First-principles data

With r²SCAN, we obtain for WC-type NbN in P-6m2 (-1% uniaxial strain along [0001]) a lowest optical-branch frequency at the BZ center (negative for an imaginary mode) of 527.2 1/cm.
Calculations on Pb₃Si₄Ge₇ in Cm, monoclinic with PET-OMat-S (machine-learned potential) yield a lowest optical-branch frequency at the BZ center (negative for an imaginary mode) of 23.79 1/cm.